First-principles data

formula & symmetry & system & expt. & theory & remark & result \\
\hline
unsupported ultrathin film of rutile-phase GeO$_2$ (P42/mnm) consisting of 4 cation planes parallel to (100) & - & bare & - & LDA on r2SCAN+rVV10 geometries & not checked against measurements & surface energy per unit area (mean of both faces) 1.4 J/m²; energy above the bulk P42/mnm rutile phase 541.2 meV per cation; abs(E$_{vac}$(top face) − E$_{vac}$(bottom face)) 0.00 eV \\
a free-standing (100) film of 8 cation layers cut from rock salt (Fm-3m) GaN & - & bare & - & r2SCAN+rVV10 & not checked against measurements & surface energy per unit area (mean of both faces) 1.4 J/m²; energy relative to bulk wurtzite (P63mc) 1062.4 meV per cation; energy of the crystal that it was cut from relative to the bulk wurtzite (P63mc) phase 867.8 meV per cation; abs(E$_{vac}$(top face) − E$_{vac}$(bottom face)) 0.00 eV \\
titanium disilicide(010) surface & Fddd & outer planes as cut: Ti/Si/Si/Ti at depths of 0.0/0.7/1.4/2.1 Å, axes: 4.8 × 8.3 × 8.5 Å & - & optB88-vdW//rev-vdW-DF2 & not checked against measurements; in this method the crystal is unstable against its neighbouring phases & surface energy per unit area (at mid-range chemical potentials) 2.5 J/m² \\
a free-standing (01-12) film of 8 cation layers cut from α (corundum, R-3c) Al2O3 & - & indexed on a 4.8 × 4.8 × 13.0 Å cell, at -2% biaxial strain, bare & - & PBEsol on r2SCAN+rVV10 geometries & not checked against measurements & surface energy per unit area (mean of both faces, relative to the equally strained crystal) 1.9 J/m²; energy relative to the bulk α (corundum, R-3c) phase without strain 381.1 meV per cation; energy of the equally strained crystal that it was cut from relative to the bulk α (corundum, R-3c) phase without strain 38.3 meV per cation; abs(E$_{vac}$(top face) − E$_{vac}$(bottom face)) 0.00 eV \\
isolated slab with 12 metal-atom layers built from bulk P21/c ZrO$_2$ in the (010) orientation & - & bare & - & PBEsol on r2SCAN+rVV10 geometries & not checked against measurements & surface energy per unit area (mean of both faces) 1.4 J/m²; energy above the bulk monoclinic (P21/c) polymorph 188.2 meV per cation; abs(E$_{vac}$(top face) − E$_{vac}$(bottom face)) 0.00 eV \\
a free-standing (001) film of 6 cation layers cut from monoclinic (P21/c) Hf0.5Zr0.5O2 & - & Hf and Zr in alternate planes, at -1.5% biaxial strain, bare & - & r2SCAN on r2SCAN+rVV10 geometries & not checked against measurements & surface energy per unit area (mean of both faces, relative to the equally strained crystal) 1.6 J/m²; relative energy (unstrained monoclinic P21/c bulk taken as zero) 455.4 meV per cation; bulk energy change from the unstrained monoclinic (P21/c) phase to the parent crystal at the slab's strain 26.2 meV per cation; abs(E$_{vac}$(top face) − E$_{vac}$(bottom face)) 0.12 eV \\
a free-standing (111) film of 2 cation layers cut from polar orthorhombic (Pca21) HfO2 & - & polar axis c, with 1 × (F⁻ added on the positive face and O replaced by F on the negative face) per 45 Å² cell & - & LDA on r2SCAN+rVV10 geometries & not checked against measurements & surface energy per unit area (mean of both faces, relative to the crystal and free HF and H2O at 0 K) 1.0 J/m²; relative energy ΔE with the bulk m-phase (P21/c) and isolated HF and H$_2$O at 0 K as reference states 759.8 meV per cation; parent bulk phase energy with the monoclinic (P21/c) bulk set to zero 48.6 meV per cation; ΔE per added surface charge pair vs. the bare slab (HF consumed, H$_2$O released, ΔE < 0 is favorable) -2.864 eV; vacuum level difference between the polar faces (positive minus negative) 0.57 eV \\
elemental ruthenium(3$\bar{1}$$\bar{2}$0) surface & P6$_3$/mmc & unreconstructed, terrace ending in a close pair of planes, vicinal to (10-10), second lowest-energy edge termination in PBEsol, whose least coordinated atom is Ru with 5 neighbours & - & PBEsol & not checked against measurements & surface energy per unit area 3.9 J/m² \\
niobium trialuminide(103) surface & I4/mmm & outer planes as cut: Al/Al/Al/Nb at depths of 0.0/0.6/1.2/1.7 Å, axes: 3.8 × 3.8 × 8.6 Å & - & rev-vdW-DF2 & not checked against measurements & surface energy per unit area (at mid-range chemical potentials) 1.8 J/m²; surface energy per unit area (Al-poor limit) 2.0 J/m²; surface energy per unit area (Al-rich limit) 1.6 J/m² \\
PdAl(110) surface & P2$_1$3 & outer planes as cut: Al/Al/AlPd/Pd at depths of 0.0/0.4/1.1/1.8 Å & - & r2SCAN+rVV10//rev-vdW-DF2 & not checked against measurements & surface energy per unit area (at mid-range chemical potentials) 2.0 J/m² \\
Rh$_2$Si(101) surface & Pnma & outer planes as cut: Rh/Rh/Rh/Si at depths of 0.0/0.2/0.4/0.7 Å, number 2 by rising energy of 2 such terminations, which differ deeper down, axes: 5.5 × 3.9 × 7.4 Å & - & optB88-vdW//rev-vdW-DF2 & not checked against measurements & surface energy per unit area (at mid-range chemical potentials) 2.8 J/m² \\
cobalt disilicide(221) surface & - & fluorite structure, unreconstructed, terrace ending in a whole Si-Co-Si layer, vicinal to (111), lowest-energy edge termination in PBEsol at midway chemical potentials, whose least coordinated atom is Co with 6 neighbours, stoichiometric & - & PBEsol & not checked against measurements & surface energy per unit area 1.9 J/m² \\
Ni2Si & Pnma & (102) surface, outer planes as cut: Ni2/Ni/Ni/Si at depths of 0.0/0.5/0.9/1.1 Å, axes: 5.0 × 3.7 × 7.0 Å & - & r2SCAN+rVV10//rev-vdW-DF2 & not checked against measurements & surface energy per unit area 2.5 J/m² \\
substrate-free film of 8 cation planes cut parallel to (100) from a halite-type AlN crystal (Fm-3m) & - & bare & - & PBEsol on r2SCAN+rVV10 geometries & not checked against measurements & surface energy per unit area (mean of both faces) 1.5 J/m²; energy relative to bulk wurtzite (P63mc) 398.8 meV per cation; energy of the crystal that it was cut from relative to the bulk wurtzite (P63mc) phase 207.2 meV per cation; abs(E$_{vac}$(top face) − E$_{vac}$(bottom face)) 0.00 eV \\
Co & P63/mmc & (01-18) surface, unreconstructed, vicinal to (0001) & Co (Fm-3m): mean surface energy 1.95 J/m² (solid at melting point) & RPBE on rescaled PBEsol geometries & not checked against measurements & surface energy per unit area 2.1 J/m² \\
a free-standing (100) film of 8 cation layers cut from rock salt (Fm-3m) ZnO & - & bare & - & r2SCAN on r2SCAN+rVV10 geometries & not checked against measurements & surface energy per unit area (mean of both faces) 0.8 J/m²; energy relative to bulk wurtzite (P63mc) 319.9 meV per cation; energy of the crystal that it was cut from relative to the bulk wurtzite (P63mc) phase 203.3 meV per cation; abs(E$_{vac}$(top face) − E$_{vac}$(bottom face)) 0.00 eV \\